Crystal & System & Functional & Remark & Initial-state O 1s binding energy relative to the average for oxygen in the defect-free film [eV] & Initial-state chemical shift of the O 1s XPS binding energy from the same atom's defect-free value [eV] \\
\hline
amorphous InGaZnO4 & O atom (bonded to 3 In; 1.81 Å from the defect) at interstitial H (charge +1; as a hydroxyl; nearest metals Ga at 2.4 Å, In at 2.5 Å, In at 2.7 Å, In at 2.9 Å and In at 3.0 Å) & r2SCAN & not checked against measurements; a learned potential made the glass; without the cell's charged background, about 0.2 eV higher per unit of positive charge; with the core hole its sign may differ & 0.29 & 0.40 \\